Computed values

With PBEsol ΔSCF on r2SCAN+rVV10 geometries, we obtain for an N atom (in C10H31N5Ta; bonded to 2 C and Ta; one of 4 alike) of reacted Ta(NMe2)5 (turned into C10H31N5Ta (with H from the slab, on O)) on α-cristobalite SiO₂ (101) with silanol number αOH = 4.9 nm⁻² (single silanols) (coverage 0.61 per nm²) (remark: not checked against measurements; other products may be lower) a core-level N 1s binding-energy shift (relative to N bonded to 2 C and Ta in gaseous Ta(NMe2)5, the mean over its unlike such atoms) of 0.33 eV.